With DFT-r2SCAN, we obtain for B substituting for Zn in tetragonal Ba₂CuZnO₄ [P4/mmm, no. 123] (sublattice concentration 1/4) (remark: doubtful: it includes the strain energy of another functional's geometry) a substitution energy of -2.28 eV.

With DFT-r2SCAN, we obtain for the (110) surface of Sc4GeTe4 [C2/m] (15.1 Å thin film) an ionization potential of 4.55 eV.

With DFT-PBEsol, we obtain for the Zr-Ni-Cu-Ga compound Zr2Ni3CuGa2 [P3m1] a lowest optical phonon at the zone centre (negative if imaginary) of 107.6 cm⁻¹.

Calculations on KGeF2Cl [P21/m] with SevenNet-0+D3(BJ) (machine-learned potential) yield a formation energy of -2.18 eV/atom.